When the reaction MoO2Br2* → MoOBr2* + O* on Mo(321) precovered with 5.4 Al per nm² (1.11 nm² cell) is calculated with rev-vdW-DF2, the Mo-O bond length in the transition state (breaking bond) is 2.97 Å, the abs(ν_imag) at the TS, rigid slab is 106 cm^-1, the q_Bader(ads) at the TS is -3.60 e and the zero-point vibrational energy correction to the forward reaction barrier is -0.02 eV.